Calculations on a nearest-neighbor Hf_{Si}–S_{O} pair in quartz (SiO2) (P3221) (charge -1, spin 1/2, about C1 symmetry, nucleus: Hf with 3 O at 1.94 to 1.97 Å and 1 S at 2.42 Å, part of the defect and with the most spin) with PBEsol on HSE06 geometries (remark: hardly checked against measurements for such a metal; this charge is never the stable one; the orbital term is left out, and may be large; the isotropic part lacks core polarization) yield a Hf-177 isotropic HFCC of 281 MHz and a ¹⁷⁷Hf anisotropic hyperfine parameter b (A∥ = a + 2b) of 15.8 MHz. With harmonic transition-state theory on rev-vdW-DF2, we obtain for the dissociative step C2H2* → 2 CH* on the Si-terminated Mo3Si(110) slab precovered to 17.7 Si nm⁻² (1.35 nm² surface supercell) (remark: this method missed its lab check on clean surfaces' barriers; the surface itself rearranges; an adsorbed state may be short-lived; the search may have missed a lower arrangement of the layer; the barrier may be too low, as DFT didn't follow the whole path) a log₁₀(k_−1/s⁻¹), reverse step, per site with θ = 1 for each reacting adsorbate, T = 300 °C of -1.2. Calculations on IrO2 (P42/mnm) (rutile-type structure, shear on (110) along [001], other stresses relaxed) with r²SCAN (remark: past the first instability in r2SCAN) yield a stiffness of the softest long-wavelength acoustic mode at a shear strain of 31.5% of -37.1 GPa. With r²SCAN, we obtain for C on N's site next to a vacancy of N in β-Si3N4 (P63/m) (on the N site with 3 Si neighbours at a mean 1.74 Å and the N site with 3 Si neighbours at a mean 1.74 Å, net spin 1 μB at charge -1 and 0 μB at charge -2, in a metastable form at charge -1) (remark: the pair isn't bound at some charges; from an extrapolated curve; such barriers missed their lab check, and real ones can be far lower) a hole capture barrier E_b (classical, CCD, initial charge state q = -2) of 2.02 eV. Calculations on a nearest-neighbor Sn_{Hf}–N_{i} pair in m-HfO2 (charge +2, spin 1/2, about C1 symmetry, nucleus: O with 1 N at 1.37 Å and 3 Hf at 2.24 to 2.41 Å, 1.37 Å from the atom with the most spin) with r2SCAN on HSE06 geometries (remark: in a test radical the isotropic part was over 25% off the all-electron value) yield an isotropic ¹⁷O HFCC of -21.1 MHz and an A_dip(¹⁷O) (A∥ = A_iso + 2A_dip) of -20.6 MHz. Calculations on a vanadium dopant on a zirconium site in m-ZrO2 (charge 0, spin 1/2, about C1 symmetry, nucleus: O with 3 Zr at 2.07 to 2.17 Å, 2.69 Å from the atom with the most spin) with DD-PBE0 on HSE06 geometries yield an isotropic ¹⁷O HFCC of -5.05 MHz, an A_dip(¹⁷O) (A∥ = A_iso + 2A_dip) of -1.32 MHz, an oxygen-17 quadrupole coupling constant (QCC) of 1.65 MHz and a Voronoi atomic spin population ρ of 0.006 electrons. With PBEsol on r2SCAN geometries, we obtain for one impact of a neutral 35 eV Ar atom on Br-terminated Si(100)-(2×1) (one Br per dimer atom) (θ = 0°, impact point 0.1 Å from the uppermost Si atom, impact parameter 0.77 Å to an Br at +2.1 Å and 0.10 Å to an Si at 0 Å relative to the top, T_s = 0 K) (remark: not checked against measurements; a longer run might end differently; one trajectory, not a mean) a residual energy change ΔE (relaxed slab and departed species at rest minus unperturbed slab and free projectile) of 2.17 eV. With r2SCAN molecular dynamics, we obtain for the recoil ejection of AlCl from the surface of initially bare Al(111), then modified (added Cl: 3.6 per nm²) (kick along the outward normal to the group fragment of 1 Al and 1 Cl as a whole, which has 2 Al-Al and 2 Al-Cl bonds to the surface and whose Al lies 1.65 Å below the highest atom, 0.83 nm² cell at 0 K, one trajectory after a recoil of 2.249 eV, the departing fragment being the kicked atoms with any ligands that hung on them, less any that have broken away) a surface-ward force on the departing fragment at 21.87 fs of 1.57 eV/Å, a surface-ward force on the departing fragment at 44.15 fs of 2.07 eV/Å, a surface-ward force on the departing fragment at 102.58 fs of 0.18 eV/Å and a surface-ward force on the departing fragment at 231.14 fs of -0.72 eV/Å. Calculations on a Mo atom (in C5MoO5; bonded to 4 C and O, and to 2 Pt of the surface) of reacted Mo(CO)6 (split into C5MoO5 (on Pt) and CO (on Pt)) on clean Pt(111) surface (adsorption density 0.94 nm⁻²) with r2SCAN+rVV10 (remark: other products may be lower) yield a length of the shortest molybdenum–carbon bond of 1.99 angstrom, a longest Mo–C bond of 2.14 angstrom, a Mo-O bond distance of 2.36 angstrom, a distance from Mo to the nearest surface Pt atom of 2.62 angstrom, a maximum Mo–Pt bond distance to the substrate of 2.63 angstrom and a z coordinate relative to the highest non-hydrogen atom of the slab without adsorbate of 2.1 angstrom. Calculations on an extra Co atom in amorphous SrTiO3 (charge +2, mean over cells) with HSE06 on r2SCAN geometries (remark: not checked against measurements; a learned potential made the glass) yield a barrier to diffuse 10 Å from its lowest-energy site of 2.17 eV. With r²SCAN, we obtain for a nearest-neighbor Mg_{Si}–Va_{C} pair in 4H-SiC (P63mc) (global-minimum configuration found for each charge state) (remark: not checked against measurements) an acceptor level (1−/0) above E_v of 1.81 eV, a shift per unit pressure of the (0/-1) defect level measured from the valence band edge, E_T − E_V of 1 meV/GPa and a pressure coefficient of E_C − ε(0/-1) of 1 meV/GPa. Calculations on an O atom (bonded to 3 Ga at 1.86 to 2.08 Å) in amorphous In-Ga oxide (In:Ga = 1:5) (defect-free, quenched sample 5) with LAK on r2SCAN geometries (remark: such values missed their lab check; a learned potential made the glass) yield a ¹⁷O C_Q of 3.80 MHz. With RPBE//rev-vdW-DF2, we obtain for the reaction Ir(cyclo[CCH2CH2CHCHCH2CH2CH])(MeCp)* → Ir(MeCp)* + cyclo[CCH2CH2CHCHCH2CH2CH]* on Ir(111) precovered with 3.7 N per nm² (1.61 nm² surface supercell) (remark: this method puts whole depositions too far uphill; an adsorbate's ring lies on the surface, and has nearly left its metal) a reaction energy with each species adsorbed separately of -0.82 eV. With DD-RSH-CAM, we obtain for the point defect Ca_{La} in cubic La2O3 (24d Wyckoff site with 6 oxygen neighbors, average site–O distance 2.45 Å) (remark: this method missed its lab check) a maximum stable charge state of 2 e and a lowest stable charge state q of -1 e. With HSE, we obtain for a nearest-neighbor Ga_{Al}–Va_{O} pair in sapphire (Al2O3) (charge +1, spin 1/2, about C1 symmetry, nucleus: Al with 5 O at 1.78 to 1.96 Å, 2.88 Å from the atom with the most spin) (remark: this charge is never the stable one; the isotropic part lacks core polarization) a smallest-magnitude principal value of the ²⁷Al hyperfine tensor of 9.39 MHz, an intermediate-magnitude principal component of A(²⁷Al) of 9.55 MHz and a largest-magnitude principal component of A(²⁷Al) of 21.6 MHz. With RPBE on rescaled r2SCAN geometries, we obtain for B bound to the Si vacancy in TaSi2 (P6222) (B adjacent to 7 Si and 5 Ta, including the cost of creating the vacancy, alpha-rhombohedral boron as B source, elemental reservoir for the removed Si) (remark: not checked against measurements) a solution energy without ZPE correction of 1.38 eV. With r²SCAN, we obtain for gallium diffusing by the vacancy mechanism in RhAl (Pm-3m) (Al-site substitutional–vacancy pair, vacancy also on the Al site) (remark: this method missed its lab check) an extrinsic diffusion activation energy (fixed vacancy concentration) of 2.10 eV. With r²SCAN, we obtain for migration of the silver interstitial in Nb4N3 (I4/mmm) a Bader atomic charge of silver in the transition-state configuration of -0.72 e, a μ(Ag) at the transition state of 0 Bohr magnetons, a V_rel (saddle point) of 21.9 Å^3, a shortest Ag–Nb separation in the transition-state geometry of 2.31 angstrom and a shortest Ag–N separation in the transition-state geometry of 2.49 angstrom. With r²SCAN, we obtain for an O atom (neighbours In at 2.16 Å (which has 4 O), In at 2.18 Å (5 O), In at 2.21 Å (6 O), In at 2.21 Å (6 O); 2.53 Å from the defect) at an O vacancy holding one H (charge -1; as H on metal; the missing O was bonded to 3 In; nearest metals In at 1.7 Å, In at 2.3 Å, In at 2.5 Å, In at 3.0 Å and In at 3.0 Å) in amorphous ternary oxide containing indium and zinc in a mole ratio of 2 to 1 (remark: not checked against measurements; a learned potential made the glass; the structure isn't a minimum in HSE06; it may ionize in a larger cell; metals trap two of the electrons, and in HSE06 such forms are almost never as stable as charge +1; without the cell's charged background, about 0.2 eV higher per unit of positive charge; with the core hole its sign may differ) an initial-state ΔBE(O 1s) vs. the O mean in the defect-free film of 0.14 eV and an initial-state O 1s core-level shift (CLS) from the same atom's binding energy in the pristine structure of -0.38 eV. Calculations on Zr replacing Al at the (211) twin in θ CuAl2 (most favorable segregation site, 1 solute per 0.74 nm²) with r²SCAN yield a d_min(Zr-Cu) at the Zr solute of 2.70 angstrom, a d_min(Zr-Al) at the Zr solute of 2.75 angstrom, a net atomic charge of the Zr solute (Bader) of 1.28 e and a Voronoi volume V_V of solute Zr of 16.4 Å^3. Calculations on a neutral Zn atom on In's site in clean InP(111)A-(2×2) surface (surface cell area 1.80 nm²) with r2SCAN+rVV10 (remark: this method missed its lab check; a carrier lies partly on the slab's underside) yield a ΔE_seg, 5th atomic layer → surface layer (< 0 if favourable) of -0.13 eV and a segregation energy E_seg in the third atomic layer relative to the fifth (negative if favourable) of -0.04 eV. With r2SCAN+rVV10, we obtain for CO adsorbed on bare anatase TiO2(001) (coverage 0.78 per nm², intact) (remark: the real surface's reconstruction is left out; the surface is metastable, as it has a lower form; a bond of the surface opens) a net Bader charge of the adsorbate of 0.14 e and a change in vacuum level on adsorption of 0.49 eV. With r²SCAN, we obtain for In grain-boundary diffusion in fcc Rh along the Σ5 (310)[001] symmetric tilt boundary (remark: this method missed its lab check; may depend on the cell's width) an activation energy Q for diffusion parallel to [001], incl. any defect formation of 1.98 eV, an activation energy Q for diffusion parallel to [1-30], incl. any defect formation of 2.20 eV, an activation energy in the easiest direction minus the bulk value of -1.45 eV and a Q_gb,min − Q_bulk + E_seg of -2.13 eV. Calculations on *SiH3SiH2SiH2 decomposition to *SiH2SiH2 + *SiH3 over the Ni/Si-terminated (010) facet of NiSi (lattice constants b < a < c) with harmonic transition-state theory on rev-vdW-DF2 (remark: this method missed its lab check on barriers; a pose with a barely broken bond is lower) yield a log₁₀(k_−1/s⁻¹), reverse step, per site with θ = 1 for each reacting adsorbate, T = 300 °C of 5.2. Calculations on C diffusion along the Σ7 (0001) twist grain boundary in hcp Ru with r²SCAN (remark: this method missed its lab check) yield an E_segr vs the solute in its ground-state site in bulk Ru (<0 = bound) of -1.35 eV. With RPBE + harmonic transition-state theory on rescaled rev-vdW-DF2 geometries and vibrations, we obtain for outward diffusion of O at the Mo/Si-terminated tetragonal MoSi2(110) surface (1.9 O atoms/nm², from its most stable site up to 2.15 Å deep to that on the surface) (remark: not checked against measurements; a host atom moved far off its site; almost no barrier, so only a formal rate) a rate constant at 200 °C expressed as log₁₀(k/s⁻¹) of 13.0, a rate constant at 300 °C expressed as log₁₀(k/s⁻¹) of 13.1 and a rate constant at 400 °C expressed as log₁₀(k/s⁻¹) of 13.1. Calculations on an O atom (bonded to 2 In and 1 Zn; 3.62 Å from the defect) at an O vacancy (charge 0; the missing O was bonded to 1 In and 2 Zn; nearest metals Zn at 1.6 Å, Zn at 1.6 Å, In at 2.1 Å, Zn at 2.8 Å and In at 3.0 Å) in amorphous In-Ga-Zn oxide (In:Ga:Zn = 1:1:2) with r²SCAN (remark: not checked against measurements; a learned potential made the glass; with the core hole its sign may differ) yield an initial-state ΔBE(O 1s) vs. the O mean in the defect-free film of -0.59 eV and an initial-state O 1s core-level shift (CLS) from the same atom's binding energy in the pristine structure of 0.00 eV. Calculations on the reaction O(surface) + Br2(g) → 2 Br(surface) + 1/2 O2(g) on clean TiO2-terminated tetragonal SrTiO3(001) surface after substitution of 5.0 O nm⁻² by 2 Br each (surface unit cell of 1.21 nm²) with rev-vdW-DF2//r2SCAN+rVV10 (remark: not checked against measurements; a rebuilt layer, which a real surface needn't reach) yield a mean differential reaction energy over the range from zero to this coverage of 0.26 eV. Calculations on calcium diffusing by the vacancy mechanism in Mo3Al (Pm-3n) (Mo-site substitutional–vacancy pair, vacancy also on the Mo site) with PBEsol on r2SCAN geometries (remark: not checked against measurements; an upper bound; activation energies built on it missed their lab check) yield an E_m along [010] of 4.44 eV, an upper bound on the migration barrier for three-dimensional diffusion of 4.71 eV and an E_saddle,max (solute hops) − E_min (solute–vacancy pair) of 2.50 eV. With r2SCAN with semicore states, we obtain for an O atom (bonded to 3 In and 1 Ga at 2.12 to 2.20 Å) in amorphous ternary oxide containing indium and gallium in a mole ratio of 1 to 2 (undefected host, quenched structure no. 5) (remark: such values missed their lab check; a learned potential made the glass) a ¹⁷O C_Q of 2.25 MHz. Calculations on an O atom (neighbours Ga at 1.82 Å (which has 4 O), Ga at 1.83 Å (4 O), Zn at 1.93 Å (4 O)) in amorphous ternary oxide containing gallium and zinc in a mole ratio of 1 to 1 (no defects, quench #5, broadening = 1 eV, energy calibrated to expt. ZnO peak) with r2SCAN with half a core hole (remark: such values missed their lab check; a learned potential made the glass) yield an O K-edge onset energy (σ = 0.25 Mb) of 533.05 eV, a normalized first moment of the O K-edge XAS spectrum over 528–548 eV of 539.23 eV, an E_peak (O K-edge XAS, peak 1 of 2) of 536.5 eV and a position of the 2nd of 2 oxygen K-edge absorption peaks of 538.4 eV.